Simulation summary

r²SCAN gives Ga6Fe6Hf (Immm) a stiffness coefficient c44 of 53.7 GPa, a stiffness coefficient c55 of 89.3 GPa and a stiffness coefficient c66 of 61.5 GPa. r²SCAN+rVV10 predicts that K2P3 (Fddd) has a stiffness coefficient c11 of 30.4 GPa, a stiffness coefficient c12 of 12.7 GPa, a stiffness coefficient c13 of 13.1 GPa, a stiffness coefficient c22 of 32.1 GPa, a stiffness coefficient c23 of 17.0 GPa and a stiffness coefficient c33 of 43.3 GPa. r²SCAN gives Ga2CoSc (Cmcm) a stiffness coefficient c11 of 204 GPa, a stiffness coefficient c12 of 73.6 GPa, a stiffness coefficient c13 of 120 GPa, a stiffness coefficient c22 of 180 GPa, a stiffness coefficient c23 of 78.4 GPa and a stiffness coefficient c33 of 160 GPa. r²SCAN+rVV10 predicts that LaScSe3 (Pnma) has a stiffness coefficient c44 of 46.4 GPa, a stiffness coefficient c55 of 35.1 GPa and a stiffness coefficient c66 of 53.7 GPa. r²SCAN predicts that CaCo4B4 (P42/n) has a stiffness coefficient c16 of 13.4 GPa. r²SCAN predicts that MnPd3 (I4/mmm) has a stiffness coefficient c11 of 194 GPa, a stiffness coefficient c12 of 138 GPa, a stiffness coefficient c13 of 143 GPa, a stiffness coefficient c33 of 202 GPa, a stiffness coefficient c44 of 80.3 GPa and a stiffness coefficient c66 of 85.8 GPa. r²SCAN predicts that CuHo2B4O10 (P2_1/c) has a stiffness coefficient c46 of -0.4 GPa. r²SCAN gives Co3Ir5 (C2/c) a stiffness coefficient c11 of 475 GPa, a stiffness coefficient c12 of 195 GPa, a stiffness coefficient c13 of 208 GPa, a stiffness coefficient c22 of 483 GPa, a stiffness coefficient c23 of 213 GPa and a stiffness coefficient c33 of 467 GPa. r²SCAN+U predicts that double perovskite MoCoBa2O6 has a stiffness coefficient c11 of 202 GPa, a stiffness coefficient c12 of 109 GPa and a stiffness coefficient c44 of 88.2 GPa. r²SCAN gives MgCo2IrC (P4/mmm) a stiffness coefficient c11 of 315 GPa, a stiffness coefficient c12 of 114 GPa, a stiffness coefficient c13 of 88.3 GPa, a stiffness coefficient c33 of 516 GPa, a stiffness coefficient c44 of 83.7 GPa and a stiffness coefficient c66 of 80.5 GPa. r²SCAN gives CaPb3 (Pm-3m) a stiffness coefficient c11 of 64.0 GPa, a stiffness coefficient c12 of 31.7 GPa and a stiffness coefficient c44 of 21.5 GPa. r²SCAN+rVV10 gives InSbF4 (P2_1/c) a stiffness coefficient c11 of 33.4 GPa, a stiffness coefficient c12 of 18.4 GPa, a stiffness coefficient c13 of 18.0 GPa, a stiffness coefficient c22 of 42.2 GPa, a stiffness coefficient c23 of 7.9 GPa and a stiffness coefficient c33 of 18.5 GPa.